Relaxed structures from a DFT study of interstitial He at the Si core of the basal 90° Shockley partial in SiC (P63mc)

They can include metastable forms and reference structures, such as a clean host or a free molecule. Learned potentials proposed many of the starting structures, and made any amorphous part.

The defect in the dipole's cell (C448HeSi448, charge -1, net moment 1 μB), relaxed in r2SCAN:
897
Lattice="19.5304 -20.1947 -1.4829 17.7455 20.1947 1.5496 0 0 12.3107" pbc="T T T"
C 7.012 -2.98 -0.083
Si 5.334 -2.254 -0.101
C 19.105 -17.97 -0.025
Si 20.901 -17.346 -0.029
C 20.984 -15.451 -0.006
C 15.69 -15.426 -0.004
Si 17.461 -14.804 -0.001
Si 22.776 -14.827 -0.002
C 17.499 -12.909 0.017
C 22.815 -12.921 0.023
Si 15.735 -12.278 0.019
Si 21.041 -12.286 0.022
Si 26.388 -12.313 0.045
C 10.428 -10.416 0.026
C 15.736 -10.397 0.035
C 21.052 -10.391 0.04
Si 13.962 -9.781 0.036
Si 19.272 -9.76 0.041
Si 24.619 -9.746 0.047
C 8.648 -7.952 0.006
Si 10.42 -7.358 0.038
C 31.818 -5.321 0.031
Si 6.935 -4.853 -0.032
Si 28.183 -4.569 0.04
C 33.744 -2.814 0.002
C 28.172 -2.597 0.013
Si 31.973 -2.149 -0.007
C 26.399 -10.396 0.05
C 13.941 -7.901 0.052
C 19.249 -7.864 0.059
C 24.616 -7.83 0.06
C 29.975 -7.829 0.051
Si 15.696 -7.26 0.06
Si 21.022 -7.23 0.062
Si 26.401 -7.174 0.062
C 10.412 -5.508 0.062
C 15.643 -5.376 0.083
C 20.966 -5.339 0.08
C 26.385 -5.255 0.072
Si 12.138 -4.82 0.084
Si 17.391 -4.728 0.086
Si 22.736 -4.69 0.084
C 12.083 -2.935 0.13
C 17.273 -2.835 0.107
C 22.611 -2.799 0.104
Si 15.479 -2.219 0.119
Si 20.787 -2.185 0.103
Si 26.216 -2.061 0.105
C 15.249 -0.334 0.146
C 20.559 -0.303 0.118
Si 18.761 0.322 0.116
Si 10.32 -2.408 0.156
C 25.805 -0.22 0.231
Si 13.424 0.278 0.194
Si 24.03 0.366 0.153
C 9.896 -0.574 0.452
C 8.309 -0.559 1.101
C 4.439 -2.876 1.45
Si 7.89 -2.392 1.442
C 2.934 -0.318 1.417
C 29.644 -0.197 1.381
Si 4.76 0.293 1.368
C 4.939 2.184 1.432
Si 6.777 2.768 1.439
Si 18.244 -17.335 1.517
C 23.657 -15.471 1.533
C 18.329 -15.442 1.534
Si 14.831 -14.78 1.538
Si 20.109 -14.813 1.536
Si 7.767 -7.351 1.539
C 7.78 -5.495 1.522
C 31.011 -2.765 1.542
Si 2.716 -2.214 1.454
Si 34.676 -2.186 1.535
Si 29.217 -2.049 1.522
C 34.887 -0.293 1.509
Si 36.686 0.332 1.512
Si 31.415 0.379 1.468
C 31.587 2.273 1.519
Si 33.357 2.878 1.527
Si 28.162 3.013 1.538
C 6.82 4.676 1.495
Si 10.43 10.438 1.543
C 15.802 12.308 1.532
C 21.1 12.284 1.535
Si 17.585 12.931 1.529
Si 22.871 12.886 1.536
Si 12.244 12.974 1.53
C 17.648 14.823 1.509
C 22.909 14.763 1.513
Si 14.102 15.485 1.508
Si 19.437 15.452 1.503
C 19.559 17.349 1.473
Si 17.815 17.995 1.477
C 14.857 -12.895 1.555
C 20.151 -12.913 1.557
C 25.488 -12.945 1.577
Si 13.09 -12.274 1.557
Si 18.382 -12.284 1.559
Si 23.712 -12.294 1.568
C 13.088 -10.406 1.571
C 18.388 -10.394 1.576
C 23.725 -10.389 1.582
Si 11.312 -9.808 1.568
Si 16.613 -9.766 1.578
Si 21.942 -9.754 1.582
Si 27.291 -9.745 1.593
C 11.302 -7.945 1.578
C 16.587 -7.876 1.596
C 21.927 -7.851 1.598
C 27.297 -7.819 1.597
Si 13.053 -7.299 1.593
Si 18.351 -7.243 1.6
Si 23.707 -7.207 1.602
Si 29.083 -7.171 1.588
C 13.018 -5.425 1.619
C 18.293 -5.355 1.62
C 23.663 -5.311 1.617
C 29.099 -5.245 1.575
Si 9.542 -4.918 1.602
Si 14.751 -4.753 1.626
Si 20.053 -4.712 1.623
Si 30.929 -4.662 1.568
Si 25.445 -4.644 1.618
C 19.929 -2.82 1.642
C 25.335 -2.748 1.634
Si 18.122 -2.201 1.646
Si 23.475 -2.149 1.644
C 10.508 2.084 1.647
C 15.933 2.202 1.644
C 21.24 2.231 1.631
C 26.423 2.395 1.624
Si 12.301 2.769 1.645
Si 17.697 2.837 1.632
Si 22.981 2.877 1.627
C 12.235 4.671 1.602
C 17.611 4.726 1.605
C 22.916 4.764 1.601
C 28.177 4.868 1.552
Si 8.626 5.288 1.561
Si 14.019 5.331 1.6
Si 19.377 5.365 1.6
Si 24.661 5.433 1.589
Si 29.946 5.446 1.55
C 8.636 7.219 1.555
C 13.991 7.238 1.577
C 19.337 7.258 1.58
C 24.639 7.305 1.576
C 29.953 7.319 1.566
Si 12.203 7.864 1.569
Si 17.558 7.879 1.576
Si 22.867 7.894 1.576
Si 28.178 7.919 1.567
C 12.207 9.776 1.551
C 17.55 9.77 1.557
C 22.855 9.768 1.562
Si 15.776 10.406 1.551
Si 21.088 10.396 1.555
Si 26.397 10.379 1.566
C 9.557 -3.088 1.666
C 14.649 -2.86 1.657
Si 12.866 -2.261 1.679
C 17.91 -0.316 1.658
C 23.192 -0.276 1.682
Si 16.101 0.308 1.675
Si 21.405 0.339 1.658
C 12.574 -0.378 1.761
Si 26.629 0.537 1.802
Si 10.703 0.185 1.891
Si 7.492 0.207 2.749
C 5.621 -0.36 2.878
Si 28.816 0.536 2.886
Si 20.901 -17.346 3.049
Si 6.935 -4.853 3.046
C 7.012 -2.98 2.994
Si 5.334 -2.254 2.976
C 32.248 -0.266 3.019
Si 2.075 0.321 2.966
Si 34.038 0.346 3.046
C 7.685 2.105 2.969
C 2.243 2.213 2.987
Si 4.055 2.826 2.98
Si 5.93 5.333 3.035
C 14.981 14.838 3.05
C 20.291 14.807 3.047
Si 22.071 15.422 3.043
Si 16.781 15.465 3.044
C 16.903 17.361 3.021
C 19.106 -17.971 3.052
C 20.985 -15.451 3.071
C 15.69 -15.426 3.073
Si 17.461 -14.804 3.076
Si 22.776 -14.827 3.076
C 17.499 -12.909 3.095
C 22.815 -12.921 3.101
Si 15.735 -12.278 3.097
Si 21.041 -12.286 3.1
Si 26.389 -12.313 3.123
C 10.428 -10.415 3.104
C 15.736 -10.397 3.113
C 21.052 -10.391 3.117
C 26.399 -10.396 3.128
Si 13.962 -9.781 3.113
Si 19.272 -9.76 3.119
Si 24.619 -9.746 3.125
C 8.647 -7.951 3.084
C 13.94 -7.901 3.13
C 19.25 -7.863 3.136
C 24.616 -7.83 3.138
C 29.975 -7.829 3.129
Si 10.42 -7.358 3.116
Si 15.696 -7.26 3.138
Si 21.022 -7.229 3.14
Si 26.401 -7.174 3.139
C 10.412 -5.508 3.139
C 26.386 -5.256 3.148
C 31.82 -5.325 3.108
Si 28.189 -4.576 3.11
C 33.749 -2.816 3.079
C 28.193 -2.63 3.077
Si 31.982 -2.152 3.067
C 34.208 2.238 3.063
C 29.004 2.395 3.063
Si 9.543 2.692 3.139
Si 30.761 2.937 3.063
C 9.527 4.626 3.118
C 14.933 4.709 3.145
C 20.271 4.739 3.143
C 25.539 4.843 3.128
C 30.812 4.816 3.085
Si 11.319 5.296 3.131
Si 16.708 5.353 3.14
Si 22.029 5.381 3.138
Si 27.298 5.467 3.097
C 11.31 7.219 3.11
C 16.67 7.251 3.118
C 21.993 7.269 3.119
C 27.293 7.33 3.105
Si 9.53 7.866 3.094
Si 14.884 7.872 3.113
Si 20.219 7.883 3.116
Si 25.518 7.912 3.112
C 9.537 9.787 3.083
C 14.882 9.77 3.093
C 20.206 9.768 3.097
C 25.51 9.774 3.106
Si 13.105 10.415 3.087
Si 18.438 10.403 3.092
Si 23.737 10.385 3.098
C 13.129 12.325 3.071
C 18.458 12.299 3.072
C 23.739 12.259 3.08
Si 14.921 12.943 3.068
Si 20.234 12.918 3.07
C 15.643 -5.376 3.16
C 20.967 -5.339 3.158
Si 12.138 -4.82 3.161
Si 17.391 -4.727 3.163
Si 22.738 -4.689 3.162
C 12.082 -2.935 3.208
C 17.274 -2.835 3.184
C 22.616 -2.798 3.184
Si 10.32 -2.408 3.233
Si 15.479 -2.219 3.197
Si 20.79 -2.184 3.182
Si 26.193 -2.071 3.159
C 15.249 -0.334 3.224
C 20.562 -0.302 3.197
Si 18.762 0.323 3.194
Si 24.03 0.372 3.226
C 13.242 2.17 3.196
C 18.599 2.216 3.174
C 23.854 2.266 3.169
Si 15.016 2.817 3.179
Si 20.353 2.851 3.167
Si 25.557 2.98 3.153
C 25.804 -0.2 3.309
Si 13.424 0.278 3.272
C 9.896 -0.574 3.529
C 8.309 -0.559 4.179
Si 4.76 0.293 4.446
C 4.439 -2.876 4.527
Si 7.89 -2.392 4.52
Si 2.715 -2.214 4.532
C 2.934 -0.318 4.495
C 29.63 -0.213 4.461
Si 31.405 0.377 4.547
C 4.939 2.184 4.51
Si 6.777 2.768 4.517
C 18.012 19.891 4.532
Si 18.244 -17.335 4.594
C 23.657 -15.471 4.611
C 18.329 -15.442 4.612
Si 14.832 -14.778 4.615
Si 20.109 -14.813 4.614
C 14.858 -12.893 4.633
C 20.151 -12.913 4.635
Si 13.09 -12.274 4.635
Si 18.382 -12.284 4.637
Si 23.712 -12.294 4.645
C 13.088 -10.406 4.649
Si 11.312 -9.808 4.646
Si 7.767 -7.351 4.616
C 7.78 -5.495 4.599
Si 30.936 -4.673 4.647
C 31.036 -2.779 4.621
Si 34.676 -2.186 4.614
Si 29.266 -2.088 4.598
C 34.888 -0.293 4.587
Si 36.686 0.332 4.59
C 31.586 2.271 4.596
Si 33.357 2.877 4.604
Si 28.161 3.025 4.615
C 6.82 4.676 4.572
C 28.177 4.876 4.628
Si 8.626 5.288 4.638
Si 29.947 5.45 4.627
C 8.636 7.219 4.632
C 29.954 7.322 4.643
Si 12.203 7.864 4.646
Si 28.178 7.92 4.645
C 12.207 9.776 4.628
C 17.55 9.77 4.634
C 22.855 9.768 4.639
Si 10.43 10.438 4.621
Si 15.776 10.406 4.629
Si 21.088 10.397 4.633
Si 26.397 10.379 4.644
C 15.801 12.308 4.61
C 21.1 12.284 4.613
Si 17.585 12.931 4.607
Si 22.871 12.886 4.613
Si 12.244 12.971 4.607
C 17.647 14.823 4.587
C 22.909 14.763 4.59
Si 14.104 15.483 4.585
Si 19.437 15.452 4.581
C 19.559 17.349 4.551
Si 17.814 17.995 4.555
C 25.488 -12.945 4.655
C 18.388 -10.394 4.654
C 23.725 -10.389 4.66
Si 16.613 -9.766 4.656
Si 21.942 -9.753 4.66
Si 27.292 -9.745 4.67
C 11.301 -7.945 4.656
C 16.587 -7.876 4.674
C 21.928 -7.85 4.676
C 27.298 -7.819 4.675
Si 13.053 -7.299 4.671
Si 18.351 -7.243 4.678
Si 23.708 -7.206 4.679
Si 29.083 -7.17 4.668
C 13.018 -5.425 4.696
C 18.293 -5.355 4.698
C 23.667 -5.309 4.695
C 29.1 -5.243 4.657
Si 9.542 -4.918 4.68
Si 14.751 -4.753 4.704
Si 20.053 -4.712 4.701
Si 25.45 -4.641 4.697
C 9.557 -3.088 4.744
C 14.649 -2.86 4.734
C 19.929 -2.821 4.719
C 25.352 -2.743 4.723
Si 18.123 -2.201 4.724
Si 23.485 -2.148 4.725
He 27.441 -1.159 4.656
C 17.911 -0.316 4.736
Si 21.409 0.339 4.737
C 10.508 2.084 4.725
C 15.933 2.202 4.722
C 21.241 2.231 4.71
C 26.406 2.443 4.703
Si 12.301 2.769 4.723
Si 17.697 2.837 4.709
Si 22.983 2.877 4.706
C 12.235 4.672 4.68
C 17.611 4.726 4.683
C 22.917 4.764 4.68
Si 14.019 5.331 4.678
Si 19.377 5.365 4.678
Si 24.661 5.433 4.67
C 13.991 7.238 4.655
C 19.337 7.258 4.657
C 24.64 7.305 4.655
Si 17.558 7.879 4.654
Si 22.867 7.894 4.655
Si 12.866 -2.261 4.756
C 12.574 -0.378 4.838
C 23.199 -0.274 4.761
Si 16.101 0.308 4.753
Si 26.595 0.619 4.889
Si 10.703 0.185 4.968
Si 7.492 0.207 5.826
C 5.621 -0.36 5.956
Si 2.075 0.321 6.043
Si 28.813 0.565 5.961
C 7.685 2.105 6.046
C 19.105 -17.97 6.13
Si 20.901 -17.346 6.126
C 20.985 -15.451 6.149
Si 6.935 -4.853 6.123
C 7.012 -2.98 6.072
Si 5.334 -2.254 6.054
C 32.247 -0.266 6.093
Si 34.038 0.346 6.122
C 2.243 2.213 6.065
C 34.207 2.238 6.141
C 29.011 2.413 6.137
Si 4.055 2.826 6.057
Si 30.766 2.944 6.14
Si 5.93 5.333 6.113
C 13.129 12.325 6.15
C 18.458 12.299 6.149
Si 14.921 12.943 6.146
Si 20.234 12.918 6.147
C 14.98 14.838 6.128
C 20.291 14.807 6.125
Si 22.071 15.422 6.12
Si 16.781 15.465 6.123
C 16.902 17.361 6.099
C 15.69 -15.425 6.151
Si 17.461 -14.803 6.154
Si 22.776 -14.827 6.154
C 17.5 -12.908 6.173
C 22.815 -12.921 6.179
Si 15.736 -12.278 6.175
Si 21.041 -12.286 6.178
Si 26.389 -12.313 6.201
C 10.428 -10.415 6.182
C 15.736 -10.397 6.191
C 21.052 -10.391 6.195
C 26.399 -10.396 6.206
Si 13.962 -9.781 6.191
Si 19.272 -9.76 6.197
Si 24.619 -9.746 6.203
C 8.648 -7.951 6.161
C 13.941 -7.901 6.208
C 19.25 -7.863 6.214
C 24.616 -7.83 6.216
C 29.975 -7.828 6.209
Si 10.42 -7.358 6.194
Si 15.696 -7.26 6.215
Si 21.022 -7.229 6.217
Si 26.401 -7.174 6.217
C 10.412 -5.508 6.217
C 15.643 -5.376 6.238
C 20.967 -5.338 6.235
C 26.387 -5.256 6.229
C 31.82 -5.324 6.191
Si 12.138 -4.82 6.239
Si 17.391 -4.728 6.241
Si 22.738 -4.689 6.239
Si 28.191 -4.579 6.203
C 33.748 -2.815 6.161
C 28.197 -2.636 6.185
Si 31.981 -2.151 6.155
Si 9.543 2.692 6.216
Si 20.353 2.851 6.245
Si 25.557 2.985 6.248
C 9.527 4.626 6.195
C 14.933 4.709 6.223
C 20.272 4.739 6.221
C 25.539 4.846 6.215
C 30.815 4.821 6.162
Si 11.319 5.297 6.209
Si 16.708 5.353 6.217
Si 22.029 5.382 6.216
Si 27.299 5.467 6.177
C 11.31 7.219 6.187
C 16.67 7.251 6.195
C 21.993 7.269 6.197
C 27.293 7.33 6.183
Si 9.53 7.866 6.172
Si 14.884 7.872 6.191
Si 20.219 7.883 6.193
Si 25.518 7.912 6.191
C 9.537 9.787 6.161
C 14.882 9.771 6.171
C 20.206 9.768 6.175
C 25.51 9.774 6.184
Si 13.105 10.415 6.165
Si 18.438 10.403 6.17
Si 23.737 10.385 6.176
C 23.739 12.26 6.157
C 12.082 -2.935 6.286
C 17.274 -2.835 6.262
C 22.617 -2.798 6.261
Si 10.32 -2.408 6.311
Si 15.479 -2.219 6.274
Si 20.79 -2.185 6.259
Si 26.208 -2.08 6.287
C 15.249 -0.334 6.301
C 20.562 -0.303 6.274
Si 13.424 0.278 6.35
Si 18.762 0.322 6.271
Si 24.037 0.366 6.311
C 13.242 2.17 6.274
C 18.599 2.215 6.251
C 23.857 2.263 6.251
Si 15.016 2.817 6.256
C 25.824 -0.219 6.384
C 9.896 -0.574 6.607
C 8.309 -0.559 7.256
C 29.632 -0.189 7.531
Si 4.76 0.293 7.524
C 4.439 -2.876 7.605
Si 7.89 -2.392 7.597
Si 2.716 -2.214 7.61
C 2.934 -0.318 7.573
Si 31.41 0.382 7.621
C 4.939 2.184 7.588
Si 6.777 2.768 7.595
C 6.82 4.676 7.65
C 19.559 17.349 7.629
Si 17.814 17.995 7.633
C 18.012 19.891 7.61
Si 18.244 -17.334 7.672
C 23.657 -15.471 7.689
C 18.329 -15.442 7.689
Si 14.831 -14.78 7.693
Si 20.109 -14.813 7.692
C 14.857 -12.895 7.711
C 20.151 -12.913 7.713
C 25.488 -12.945 7.732
Si 13.09 -12.275 7.713
Si 18.382 -12.284 7.715
Si 23.712 -12.294 7.723
C 13.088 -10.406 7.726
C 18.388 -10.394 7.732
C 23.725 -10.389 7.738
Si 11.312 -9.809 7.724
Si 16.613 -9.766 7.733
Si 21.942 -9.754 7.738
Si 27.291 -9.745 7.748
C 11.302 -7.946 7.733
Si 7.767 -7.351 7.694
Si 13.053 -7.299 7.748
Si 29.083 -7.171 7.748
C 7.78 -5.495 7.677
C 29.099 -5.246 7.741
Si 30.929 -4.661 7.727
C 31.01 -2.762 7.702
Si 34.676 -2.186 7.694
Si 29.216 -2.045 7.679
C 34.887 -0.293 7.664
Si 36.686 0.332 7.668
C 31.588 2.275 7.673
Si 33.358 2.879 7.682
Si 28.164 3.017 7.694
C 28.176 4.871 7.707
Si 8.626 5.288 7.716
Si 29.946 5.448 7.705
C 8.636 7.219 7.71
C 13.991 7.238 7.732
C 19.337 7.258 7.735
C 24.639 7.306 7.735
C 29.953 7.32 7.721
Si 12.203 7.864 7.724
Si 17.558 7.879 7.731
Si 22.867 7.895 7.733
Si 28.178 7.919 7.724
C 12.207 9.776 7.706
C 17.55 9.77 7.712
C 22.855 9.768 7.717
Si 10.43 10.438 7.699
Si 15.776 10.406 7.707
Si 21.088 10.397 7.711
Si 26.397 10.379 7.722
C 15.801 12.308 7.688
C 21.1 12.284 7.69
Si 17.585 12.931 7.685
Si 22.871 12.886 7.691
Si 12.244 12.972 7.688
C 17.647 14.823 7.665
C 22.909 14.763 7.668
Si 14.104 15.483 7.665
Si 19.437 15.452 7.659
C 16.587 -7.876 7.751
C 21.927 -7.851 7.754
C 27.297 -7.819 7.754
Si 18.351 -7.243 7.756
Si 23.707 -7.208 7.757
C 13.018 -5.425 7.774
C 18.293 -5.355 7.775
C 23.664 -5.311 7.773
Si 9.542 -4.918 7.757
Si 14.751 -4.753 7.781
Si 20.053 -4.713 7.778
Si 25.446 -4.645 7.777
C 9.557 -3.088 7.821
C 14.649 -2.86 7.812
C 19.929 -2.821 7.797
C 25.34 -2.749 7.811
Si 12.866 -2.261 7.834
Si 18.123 -2.201 7.801
Si 23.479 -2.151 7.805
C 17.91 -0.316 7.813
C 23.199 -0.277 7.84
Si 16.101 0.308 7.83
Si 21.408 0.338 7.814
C 10.508 2.084 7.803
C 15.933 2.202 7.8
C 21.241 2.231 7.788
C 26.425 2.393 7.778
Si 12.301 2.769 7.8
Si 17.697 2.837 7.787
Si 22.983 2.876 7.786
C 12.235 4.672 7.758
C 17.611 4.726 7.761
C 22.916 4.763 7.759
Si 14.019 5.331 7.756
Si 19.377 5.365 7.756
Si 24.661 5.434 7.752
C 12.574 -0.378 7.916
Si 10.703 0.185 8.046
Si 26.627 0.535 7.973
Si 7.492 0.207 8.904
C 5.621 -0.36 9.033
Si 28.812 0.54 9.044
C 7.012 -2.98 9.15
Si 5.334 -2.254 9.132
Si 2.075 0.321 9.121
C 7.685 2.105 9.124
C 2.242 2.213 9.143
Si 4.055 2.826 9.135
C 19.105 -17.97 9.208
Si 20.901 -17.346 9.204
C 20.985 -15.451 9.227
C 15.69 -15.425 9.229
Si 17.461 -14.803 9.232
Si 22.776 -14.827 9.232
C 8.648 -7.951 9.239
Si 6.935 -4.853 9.201
C 33.744 -2.813 9.237
C 28.172 -2.597 9.249
Si 31.973 -2.148 9.229
C 32.246 -0.263 9.17
Si 34.037 0.347 9.2
C 34.208 2.238 9.218
C 29.006 2.397 9.215
Si 30.762 2.937 9.218
C 30.812 4.816 9.24
Si 5.93 5.333 9.19
Si 9.53 7.866 9.25
C 9.537 9.787 9.239
C 14.882 9.77 9.249
Si 13.105 10.415 9.243
Si 18.438 10.403 9.247
C 13.129 12.325 9.229
C 18.458 12.299 9.227
C 23.739 12.259 9.235
Si 14.921 12.943 9.224
Si 20.234 12.918 9.225
C 14.98 14.838 9.207
C 20.291 14.807 9.203
Si 22.071 15.422 9.198
Si 16.781 15.465 9.201
C 16.902 17.362 9.178
C 17.499 -12.909 9.25
C 22.815 -12.921 9.256
Si 15.735 -12.278 9.252
Si 21.041 -12.286 9.255
Si 26.389 -12.313 9.278
C 10.428 -10.416 9.26
C 15.736 -10.397 9.268
C 21.052 -10.391 9.273
C 26.399 -10.396 9.284
Si 13.962 -9.781 9.269
Si 19.272 -9.76 9.274
Si 24.619 -9.746 9.28
C 13.941 -7.901 9.285
C 19.249 -7.864 9.292
C 24.616 -7.83 9.293
C 29.976 -7.829 9.287
Si 10.42 -7.358 9.271
Si 15.695 -7.26 9.293
Si 21.022 -7.23 9.295
Si 26.401 -7.174 9.295
C 10.412 -5.508 9.295
C 15.643 -5.376 9.316
C 20.966 -5.339 9.313
C 26.385 -5.256 9.307
C 31.818 -5.32 9.267
Si 12.138 -4.82 9.317
Si 17.391 -4.728 9.318
Si 22.736 -4.69 9.317
Si 28.183 -4.568 9.274
C 17.273 -2.835 9.339
C 22.613 -2.799 9.34
Si 20.788 -2.185 9.338
Si 26.217 -2.063 9.347
Si 18.762 0.322 9.349
C 18.598 2.215 9.329
C 23.859 2.26 9.327
Si 9.543 2.692 9.294
Si 15.016 2.817 9.334
Si 20.352 2.851 9.323
Si 25.567 2.965 9.318
C 9.527 4.626 9.273
C 14.933 4.709 9.3
C 20.271 4.738 9.299
C 25.542 4.832 9.288
Si 11.319 5.296 9.287
Si 16.707 5.353 9.295
Si 22.028 5.381 9.294
Si 27.299 5.463 9.255
C 11.31 7.219 9.265
C 16.669 7.251 9.273
C 21.993 7.269 9.274
C 27.293 7.327 9.261
Si 14.884 7.872 9.268
Si 20.218 7.883 9.271
Si 25.518 7.912 9.269
C 20.206 9.767 9.253
C 25.51 9.774 9.262
Si 23.737 10.385 9.254
C 12.083 -2.935 9.363
Si 10.32 -2.408 9.389
Si 15.479 -2.219 9.352
C 15.249 -0.334 9.379
C 20.561 -0.303 9.35
Si 13.424 0.278 9.427
Si 24.031 0.366 9.39
C 13.242 2.17 9.351
C 25.806 -0.221 9.468
C 9.896 -0.574 9.684
C 8.309 -0.559 10.334
C 29.636 -0.191 10.614
Si 4.76 0.293 10.601
Si 18.244 -17.335 10.749
C 4.44 -2.876 10.683
Si 7.89 -2.392 10.675
Si 2.716 -2.214 10.688
C 2.934 -0.318 10.65
C 34.887 -0.292 10.741
Si 36.686 0.332 10.745
Si 31.412 0.382 10.701
C 4.939 2.184 10.665
Si 6.777 2.768 10.672
C 6.82 4.676 10.728
C 17.648 14.823 10.743
C 22.909 14.763 10.746
Si 14.102 15.485 10.743
Si 19.437 15.452 10.737
C 19.559 17.349 10.707
Si 17.815 17.995 10.71
C 18.012 19.891 10.687
C 23.657 -15.471 10.766
C 18.329 -15.442 10.767
Si 14.831 -14.78 10.771
Si 20.109 -14.813 10.769
C 14.857 -12.895 10.788
C 20.151 -12.913 10.79
C 25.488 -12.945 10.81
Si 13.09 -12.275 10.79
Si 18.382 -12.284 10.792
Si 23.712 -12.294 10.801
C 13.088 -10.407 10.804
C 18.388 -10.395 10.809
C 23.725 -10.389 10.815
Si 11.313 -9.809 10.801
Si 16.613 -9.766 10.811
Si 21.942 -9.754 10.815
Si 27.292 -9.745 10.826
C 11.302 -7.946 10.811
C 16.587 -7.876 10.829
C 21.927 -7.851 10.831
C 27.297 -7.819 10.831
Si 7.767 -7.351 10.772
Si 13.053 -7.299 10.826
Si 18.351 -7.243 10.833
Si 23.707 -7.207 10.835
Si 29.082 -7.168 10.823
C 7.78 -5.495 10.755
C 29.095 -5.236 10.813
Si 9.542 -4.918 10.835
Si 30.927 -4.658 10.803
C 31.005 -2.761 10.777
Si 34.674 -2.186 10.77
Si 29.21 -2.039 10.756
C 31.588 2.274 10.751
Si 33.357 2.879 10.76
Si 28.163 3.011 10.772
C 12.235 4.671 10.835
C 17.611 4.726 10.838
C 22.916 4.762 10.835
C 28.177 4.867 10.785
Si 8.626 5.288 10.794
Si 14.019 5.331 10.833
Si 19.377 5.365 10.833
Si 24.663 5.428 10.825
Si 29.946 5.445 10.783
C 8.636 7.219 10.788
C 13.991 7.238 10.81
C 19.337 7.258 10.813
C 24.64 7.302 10.81
C 29.953 7.319 10.799
Si 12.203 7.864 10.802
Si 17.557 7.879 10.809
Si 22.868 7.893 10.81
Si 28.178 7.918 10.801
C 12.207 9.776 10.784
C 17.55 9.77 10.79
C 22.855 9.767 10.795
Si 10.43 10.438 10.778
Si 15.776 10.406 10.784
Si 21.088 10.396 10.788
Si 26.397 10.379 10.8
C 15.802 12.308 10.766
C 21.1 12.283 10.768
Si 17.585 12.931 10.763
Si 22.872 12.886 10.769
Si 12.244 12.974 10.765
C 13.018 -5.425 10.851
C 18.293 -5.356 10.853
C 23.664 -5.31 10.851
Si 14.751 -4.753 10.859
Si 20.052 -4.713 10.856
Si 25.446 -4.64 10.853
C 9.557 -3.088 10.899
C 14.649 -2.86 10.889
C 19.928 -2.821 10.874
C 25.345 -2.746 10.88
Si 12.866 -2.261 10.912
Si 18.122 -2.201 10.879
Si 23.481 -2.151 10.881
C 17.91 -0.316 10.89
C 23.193 -0.278 10.917
Si 16.101 0.308 10.908
Si 21.406 0.338 10.892
C 10.508 2.084 10.88
C 15.933 2.201 10.877
C 21.241 2.231 10.865
C 26.425 2.389 10.857
Si 12.301 2.769 10.878
Si 17.697 2.837 10.865
Si 22.984 2.875 10.862
C 12.574 -0.378 10.994
Si 26.627 0.531 11.042
Si 10.703 0.185 11.124
Si 7.492 0.207 11.982
C 5.621 -0.36 12.111
Si 28.811 0.537 12.129
C 32.25 -0.264 12.249
Si 2.075 0.321 12.199
C 7.685 2.105 12.202
C 2.242 2.213 12.22
Si 4.055 2.826 12.213
Si 34.039 0.347 12.277
C 34.208 2.238 12.296
C 29.006 2.395 12.294
Si 30.762 2.936 12.296
C 30.812 4.815 12.318
Si 5.93 5.333 12.268
Si 27.299 5.462 12.331
C 11.309 7.219 12.343
C 27.293 7.326 12.338
Si 9.53 7.866 12.327
Si 14.884 7.872 12.346
Si 20.218 7.883 12.348
Si 25.518 7.911 12.345
C 9.537 9.787 12.316
C 14.882 9.771 12.326
C 20.206 9.767 12.33
C 25.51 9.774 12.339
Si 13.105 10.416 12.32
Si 18.438 10.403 12.325
Si 23.737 10.385 12.331
C 13.129 12.326 12.305
C 18.458 12.299 12.305
C 23.739 12.259 12.313
Si 14.921 12.944 12.301
Si 20.235 12.918 12.303
C 14.98 14.839 12.284
C 20.291 14.807 12.28
Si 22.071 15.422 12.276
Si 16.781 15.465 12.278
C 16.902 17.362 12.255
C 13.242 2.17 12.429
C 18.598 2.215 12.406
C 23.858 2.261 12.404
Si 9.543 2.692 12.371
Si 15.016 2.817 12.412
Si 20.352 2.851 12.4
Si 25.567 2.965 12.393
C 9.527 4.626 12.351
C 14.933 4.709 12.378
C 20.271 4.739 12.376
C 25.541 4.833 12.364
Si 11.319 5.296 12.365
Si 16.708 5.353 12.373
Si 22.028 5.381 12.37
C 16.67 7.251 12.351
C 21.993 7.269 12.351
C 18.012 19.891 13.765
